First-principles data

According to transition-state theory on optB88-vdW//r2SCAN+rVV10 (no better than guessing on published processes), the initial uptake of tetrakis(dimethylamido)hafnium after the inhibitor butylphosphonic acid (100 Pa; a layer with a one-molecule gap in each cell wherever it stays) on Cu2O(100) (native Cu oxide model, 5.6 bridging OH/nm²) vs. a-HfO2 (6.7 OH/nm²) (precursor at 10 Pa) (remark: r2SCAN+rVV10 missed its lab check on sticking probabilities; first steps on ideal surfaces, not a film's selectivity; one patch of a glass that a learned potential made; this approach missed its lab check on selectivity; uptake on HfO2 may be too high; uptake on oxidised Cu is rough) has a log10 of the uptake rate on oxidised Cu over that on HfO2 (150 °C) of -27.1 and a log10 of the uptake rate on oxidised Cu over that on HfO2 (250 °C) of -23.4.